First-principles data

When MoCl5 adsorbed on a full inhibitor layer of 2,2,6,6-tetramethyl-3,5-heptanedione (enol) (bound by Hthd + NH2* → C11H19O2* + NH3; 1.7 per nm²) on a-Si3N4 slab terminated by NH2 (4.3 nm⁻²) and NH (4.3 nm⁻²) (simulation cell cross-section 1.16 nm²) is calculated with r2SCAN+rVV10 (remark: its electronic state is in doubt; one patch of a glass that a learned potential made; the slab has a lower form), the nearest-neighbour distance from the molecule's Cl to inhibitor H is 2.70 Å, the height of the precursor Mo atom above the topmost heavy atom of the undisturbed layer is 1.8 Å and the net Bader charge of the adsorbed molecule is -0.33 e.
We ran r2SCAN+rVV10 on dichlorobis(cyclopentadienyl)hafnium adsorbed on a full inhibitor layer of bis(dimethylamino)dimethylsilane (bound by SiMe2(NMe2)2 → SiC6H17N2* + ½ H2; 1.9 per nm²) on Ru(0001) (clean surface) (simulation cell cross-section 1.57 nm²) and found that its nearest-neighbour distance from the molecule's Cl to inhibitor H is 2.76 Å, its height of the precursor Hf atom above the topmost heavy atom of the undisturbed layer is 2.0 Å and its net Bader charge of the adsorbed molecule is -0.03 e.